Simulation summary

oxygen vacancy with 2 adjacent Hf replaced by 2 Al near the interface between amorphous HfO₂ and amorphous In₂O₃, d_int = 0.0 Å (in a-HfO₂, from interface #1) by TASK (remark: one site in one model; a metastable level in HSE06; the same calculation in HSE06 missed its lab check) -> (+2/+1) charge transition level above the VBM of amorphous In₂O₃ 0.83 eV